Computed values

We ran r2SCAN on L12 ScPt3 in Pm-3m and found that its mean free path of electrons at 300 K is 8.702 nm.